DFT results

| Compound | Case | Method | Remark | Result |
|---|---|---|---|---|
| HF-induced Ge-Ge cleavage of the SiGe model cluster Ge(SiH3)2(OH)-GeH3 in water | adduct-free direct pathway, 1 M etchant, 3 added explicit waters | PBE0-D3(BJ)/SMD//B3LYP-D4 | this method missed its lab check; ωB97M-V's barriers for Ge and SiGe are far above those from measured etch rates | largest free energy barrier at 25 °C measured from the reactants or any preceding minimum 139.1 kJ mol⁻¹; log10 of the Eyring rate constant per bond (s⁻¹) at 25 °C and 1 M etchant -11.6 |
| single Ru adatom at an A step (with a square microfacet), with Zn in every third site of its edge, of Ru(0001) | - | RPBE | the same calculation in r2SCAN+rVV10 missed its lab check on barriers; the adatom is metastable, as it's lower once it enters or rearranges the surface; the added element's arrangement is assumed | upper-terrace diffusion barrier (hopping) 0.801 eV; activation energy for adatom hopping along the foot of the step 1.476 eV; downhill hopping barrier across the step, from the upper edge 0.935 eV; additional step-edge barrier for hopping down, taken as descent saddle energy minus terrace saddle energy 0.436 eV; step-down diffusion barrier via atomic exchange, relative to the upper-edge site 0.494 eV; E_ES (exchange), descent saddle relative to terrace saddle -0.005 eV |
| amorphous Ta2O5 with 4.7 OH per nm² | tetrakis(dimethylamido)hafnium adsorbed on a full inhibitor layer of ethanol (bound by EtOH + OH* → C2H5O* + H2O; 4.7 per nm²), less one molecule per cell,, 1.27 nm² cell, gas at 10 Pa | transition-state theory on HSE06-D3(BJ)//r2SCAN+rVV10 | not checked against measurements; one patch of a glass that a learned potential made; the slab has a lower form; with estimated vibrations | log10 of the equilibrium fractional coverage by the intact molecule at 250 °C, ignoring reactions -4.0 |
| reaction Ir(CH2CHCH2)3(g) + 3/2 Al(CH3)2Cl(g) → IrAl(s) + 1/2 AlCl3(g) + 3 CH3CHCH2(g) + 3/2 C2H2(g) + 3/2 H2(g) | - | ωB97M-V with measured sublimation enthalpies and rev-vdW-DF2's formation energy of the solid | this method missed its lab check | 298 K reaction enthalpy 0.86 eV |
| HBr adsorbed on OH-terminated amorphous Al2O3 (7.2 OH nm⁻²) | coverage 0.90 per nm², reacted: split into Br (unbound) and H (on O), 1 Br-H bond opened | r2SCAN+rVV10 | not checked against measurements; one small patch, and a learned potential made the glass; the surface is metastable, as it has a lower form; other products may be lower | reactive chemisorption energy, gas-phase reference (negative = exothermic) -1.45 eV |
| one Na atom on free-standing pristine monolayer 1H-MoS2, at 4% biaxial tension | where it lands | r2SCAN+rVV10 | this method missed its lab check | absolute out-of-plane displacement from the sheet mid-plane 3.51 Å |
| gas-phase reaction TiCp2(NMe2)2 → TiCp2H(NMe2) + MeN=CH2 | - | PBE0-D3(BJ) | not checked against measurements | enthalpy of activation, ΔH‡, at T = 298 K for one step 190.9 kJ mol⁻¹; one-step activation entropy at 298 K and 1 bar -17 J/(mol K) |
| Ti(N(CH3)2)2Cl2 adsorbed on N/Ti-terminated TiN(100) | - | rev-vdW-DF2 | this method missed its lab check | adsorption energy ΔE_ads (exothermic negative) -3.38 eV; ΔE_form, energy zero set by solid Ti and CH4, NH3, HCl and H2 gases -3.34 eV |
| SiO2 on Si(001) under 1.5% biaxial compression | O atom (bonded to 2 Si at 1.59 Å with an angle of 167°; 5.8 Å into the amorphous SiO2 from the interface) in a stack | r2SCAN ΔSCF on HSE06 geometries | atoms' shifts narrowly missed their lab check; one small model of the interface | O 1s CLS vs. mean BE inside a-SiO2 -0.08 eV |
| a parallel bilayer of WS2 on MoS2 in AbA BcB stacking | sites lettered from the bottom, anions in capitals, strained to a common lattice, in an applied vertical field D/ε0, positive upward, atoms held fixed, steps are vacuum above minus below, without the applied field's own drop | r2SCAN+rVV10 | not checked against measurements | potential step at an applied field of -2 V/nm -2062.4 mV; potential step at an applied field of -1 V/nm -1042.2 mV; potential step at an applied field of -0.4 V/nm -430.2 mV; potential step at an applied field of 0 V/nm -22.2 mV; potential step at an applied field of 0.4 V/nm 385.7 mV; potential step at an applied field of 1 V/nm 998.1 mV |
| gas-phase dissociative ionization e⁻ + WOCl4(PMe3) → WCl4(PMe3) + O⁺ + 2 e⁻ | - | ωB97M-V//ωB97X-D3(BJ) | not checked against measurements | thermochemical onset at 0 K 19.03 eV |
| amorphous InGaZnO4 of low density (5.24 g/cm³) | O atom (bonded to 4 Zn at 1.88 to 2.06 Å), defect-free, quenched sample 5 | r²SCAN | such values missed their lab check; a learned potential made the glass | ¹⁷O quadrupolar coupling constant C_Q 1.18 MHz; EFG tensor asymmetry 0.33 |
| Si–Si bond hydrolysis by liquid water at the (100)-like SiH2-Si edge site of the H-terminated Si10 cage cluster | 3 additional explicit water molecules, pure water, associative pathway, not the lowest one found | ωB97M-V/C-PCM//B3LYP-D4 | this method missed its lab check; rough, as a constrained structure stands in for a saddle | largest free energy barrier at 25 °C measured from the reactants or any preceding minimum 138.9 kJ mol⁻¹ |
| gaseous tris(N,N'-diisopropylformamidinato)indium (In(iPr-fmd)3) | In atom (bonded to 6 N), isolated molecule | HSE06 ΔSCF on r2SCAN+rVV10 geometries | its lab check passed, but lacked some of these elements | In 3d5/2 CLS w.r.t. In bound to 3 C in gaseous Me3In -1.26 eV |
| dissociation step Al(C5H7O2)* → Al* + C5H7O2* (C5H7O2 = acetylacetonate) on Rh(111) | acac: acetylacetonate | harmonic transition-state theory on r2SCAN+rVV10//rev-vdW-DF2 | the same calculation in rev-vdW-DF2 missed its lab check on barriers; the slab's lower magnetic state isn't used | log10 of the rate constant of the forward reaction in s⁻¹ at 200 °C -5.3; log10 of the rate constant of the forward reaction in s⁻¹ at 300 °C -2.5; log10 of the rate constant of the forward reaction in s⁻¹ at 400 °C -0.4; common logarithm of the rate constant of the back reaction in s⁻¹ per site, at 300 °C and unit coverages 8.7 |
| unsupported w-ZnO(10-10) film (P6_3mc, 6 cation layers) | 2×1 cell, with 1 × (O replaced by 2 Cl) on each face per 34 Å² cell | r2SCAN+rVV10 | not checked against measurements | relative polar displacement (film center/bulk, along P_bulk) 100 %; abs. IP polar displacement, cations vs. anions, film center 0.624 Å; magnitude of the relative cation–anion displacement along the surface normal in the middle of the slab 0.001 Å |